Compound, Symmetry, Method, Remark, Frequency of the lowest Γ-point optical mode (negative values denote imaginary frequencies) [1/cm]
PuRh2, "Fd-3m, No. 227", r²SCAN, doubtful, 64.36